Crystal & Symmetry & Method & Remark & Cs2InAlBr6–Cs2InAlCl6 mixing energy (Fm-3m endmembers as reference) [meV atom⁻¹] \\
\hline
Cs2InAlBr4Cl2 & I4/mmm & GGA-PBEsol & doubtful: the cell and its end members may not have kept one structure & 1.656 \\